MACE-MPA-0 (machine-learned potential) predicts that orthorhombic Ag$_3$Ni in Pmmm (remark: doubtful: it relaxed to a cell whose proportions differ from the given one's by over 8%; without LO-TO splitting) has a highest zone-center phonon frequency of 169 cm-1.
r2SCAN gives cubic Ag$_4$PdCa in F$\bar{4}$3m (remark: without LO-TO splitting) a highest zone-center phonon frequency of 256 cm-1.